Simulation summary

DFT-PBEsol run on tetragonal bismuth in I4/mmm, no. 139 finished: density = 11.53 g/cm³, mean distance to the nearest neighbour = 3.395 Å, lattice constant a = 3.965 Å, lattice constant c = 3.831 Å, mean distance from the Bi site to its 14 nearest neighbours = 3.620 Å [expt.: Bi (A7, R-3m): density = 9.8 g/cm³ (293 K)]
r2SCAN+D3(BJ) run on rhombohedral ZrSnTiS₃Se₃ in R3, no. 146 finished: density = 4.663 g/cm³, mean distance to the nearest neighbour = 2.520 Å, lattice constant a = 6.352 Å, lattice constant c = 18.07 Å, mean distance from the Sn site to its 6 nearest neighbours = 2.636 Å
DFT-r2SCAN run on LaSc3As4 in Cmmm finished: density = 5.197 g/cm³, mean distance to the nearest neighbour = 2.785 Å, lattice constant a = 8.032 Å, lattice constant b = 11.35 Å, lattice constant c = 4.019 Å, mean distance from the Sc site to its 6 nearest neighbours = 2.805 Å
DFT-PBEsol run on Ba2ZnPBi in Cmc21 finished: density = 6.109 g/cm³, mean distance to the nearest neighbour = 2.768 Å, lattice constant a = 4.208 Å, lattice constant b = 18.22 Å, lattice constant c = 8.226 Å, mean distance from the P site to its 2 nearest neighbours = 2.371 Å
DFT-r2SCAN run on orthorhombic SnHg₂PbS₄ in Pmmm, no. 47 finished: density = 7.678 g/cm³, mean distance to the nearest neighbour = 2.824 Å, lattice constant a = 4.020 Å, lattice constant b = 5.690 Å, lattice constant c = 8.087 Å, mean distance from the Hg site to its 6 nearest neighbours = 2.849 Å
DFT-r2SCAN run on orthorhombic gallium(III) arsenide in Cmcm, no. 63 finished: density = 6.115 g/cm³, mean distance to the nearest neighbour = 2.582 Å, lattice constant a = 5.300 Å, lattice constant b = 5.306 Å, lattice constant c = 16.76 Å, mean distance from the Ga site to its 6 nearest neighbours = 2.748 Å [expt.: GaAs (cubic, F-43m): density = 5.32 g/cm³ (298 K)]
DFT-r2SCAN run on tetragonal Ir₄W in I4/m, no. 87 finished: density = 21.73 g/cm³, mean distance to the nearest neighbour = 2.708 Å, lattice constant a = 6.121 Å, lattice constant c = 3.886 Å, mean distance from the Ir site to its 12 nearest neighbours = 2.743 Å
DFT-PBEsol run on tetragonal MnSrSi in P4/nmm, no. 129 finished: density = 4.076 g/cm³, mean distance to the nearest neighbour = 2.616 Å, lattice constant a = 3.929 Å, lattice constant c = 9.007 Å, mean distance from the Si site to its 4 nearest neighbours = 2.347 Å
DFT-r2SCAN run on orthorhombic indium(III) arsenate in C222₁, no. 20 finished: density = 4.801 g/cm³, mean distance to the nearest neighbour = 1.762 Å, lattice constant a = 5.942 Å, lattice constant c = 7.983 Å, mean distance from the In site to its 4 nearest neighbours = 2.081 Å
DFT-r2SCAN run on monoclinic CdMgB₄ in Cm, no. 8 finished: density = 4.829 g/cm³, mean distance to the nearest neighbour = 2.032 Å, lattice constant a = 10.77 Å, lattice constant b = 7.381 Å, lattice constant c = 8.224 Å, β of the conventional cell = 130.8 °
r2SCAN+D3(BJ) run on ZrI2 in R-3 finished: density = 5.607 g/cm³, mean distance to the nearest neighbour = 2.891 Å, lattice constant a = 14.58 Å, lattice constant c = 9.993 Å, shortest distance from Zr to another atom = 2.875 Å
DFT-r2SCAN run on tetragonal W₈Mo in I4/mmm, no. 139 finished: density = 18.13 g/cm³, mean distance to the nearest neighbour = 2.745 Å, lattice constant a = 9.507 Å, lattice constant c = 3.175 Å, mean distance from the Mo site to its 8 nearest neighbours = 2.745 Å
DFT-r2SCAN run on cubic gallium antimonide in Fm3̄m, no. 225 finished: density = 6.729 g/cm³, mean distance to the nearest neighbour = 2.870 Å, lattice constant a = 5.739 Å, mean distance from the Sb site to its 6 nearest neighbours = 2.870 Å [expt.: GaSb (F-43m): density = 5.6 g/cm³ (solid at its melting point)]
DFT-r2SCAN run on rhombohedral MgRbK₃P₂ in R3m, no. 160 finished: density = 1.813 g/cm³, mean distance to the nearest neighbour = 2.948 Å, lattice constant a = 5.770 Å, lattice constant c = 27.54 Å, mean distance from the Mg site to its 2 nearest neighbours = 2.378 Å
DFT-PBEsol run on monoclinic Na₂GeBr₃Cl₂I in Cm, no. 8 finished: density = 3.479 g/cm³, mean distance to the nearest neighbour = 2.541 Å, lattice constant a = 10.27 Å, lattice constant b = 9.666 Å, lattice constant c = 7.197 Å, β of the conventional cell = 132.0 °
DFT-r2SCAN run on trigonal Cu₂Mg₂Cd₃As₄ in P3̄m1, no. 164 finished: density = 6.135 g/cm³, mean distance to the nearest neighbour = 2.626 Å, lattice constant a = 4.186 Å, lattice constant c = 14.49 Å, mean distance from the Cd site to its first shell of neighbours = 3.037 Å
DFT-r2SCAN run on orthorhombic Zn₂Hg₄MgSe₇ in Imm2, no. 44 finished: density = 6.624 g/cm³, mean distance to the nearest neighbour = 2.574 Å, lattice constant a = 4.223 Å, lattice constant b = 4.229 Å, lattice constant c = 42.40 Å, mean distance from the Se site to its 4 nearest neighbours = 2.602 Å
DFT-r2SCAN run on Y2Re2CSi2 in C2/m finished: density = 8.569 g/cm³, mean distance to the nearest neighbour = 2.280 Å, lattice constant a = 10.93 Å, lattice constant b = 3.996 Å, lattice constant c = 6.936 Å, β of the conventional cell = 127.7 °
DFT-PBEsol run on Rb2ZnHgF6 in Fm-3m finished: density = 5.702 g/cm³, mean distance to the nearest neighbour = 2.256 Å, lattice constant a = 8.625 Å, mean distance from the Zn site to its 6 nearest neighbours = 2.024 Å
DFT-r2SCAN run on ZrSiC2 in P3m1 finished: density = 4.446 g/cm³, mean distance to the nearest neighbour = 1.966 Å, lattice constant a = 3.356 Å, lattice constant c = 27.44 Å, mean distance from the Zr site to its 4 nearest neighbours = 2.144 Å
DFT-r2SCAN run on tetragonal HfSiC₂ in P4̄m2, no. 115 finished: density = 7.328 g/cm³, mean distance to the nearest neighbour = 1.997 Å, lattice constant a = 3.301 Å, lattice constant c = 4.797 Å, mean distance from the Hf site to its 4 nearest neighbours = 2.139 Å
DFT-PBEsol run on tetragonal Pd₄Co in I4/m, no. 87, AFM, alternating (001) planes finished: density = 11.59 g/cm³, mean distance to the nearest neighbour = 2.678 Å
DFT-r2SCAN run on orthorhombic Cu₂LaAsP in Fmm2, no. 42 finished: density = 6.912 g/cm³, mean distance to the nearest neighbour = 2.529 Å
DFT-r2SCAN run on orthorhombic Cu₅Ta in Cmmm, no. 65 finished: density = 10.85 g/cm³, mean distance to the nearest neighbour = 2.508 Å, lattice constant a = 3.947 Å, lattice constant b = 11.06 Å, lattice constant c = 3.496 Å, mean distance from the Cu site to its 12 nearest neighbours = 2.622 Å